DFT results

Formula; Symmetry; Method; Formation energy per atom [eV atom⁻¹]
Sc2FePd9; P4/mmm; r²SCAN; -0.62